NiPt3 (P4/mmm) / WC (remark: not the ground state; doubtful) / E_MCA (positive: easy axis, negative: easy plane) 0.084 meV atom⁻¹ / magnetocrystalline anisotropy constant K (K > 0 for an easy axis) 0.959 MJ/m³
Sr2Y2O5 (P4/mmm) / MS2 (remark: doubtful) / directional harmonic mean hole mass ⟨1/m_h*⟩⁻¹ 1.288 m_e